[r2SCAN] InCuNiHf (F4̄3m, No. 216), (001) in-plane biaxial strain of -3%: atomic volume = 15.2 A^3/atom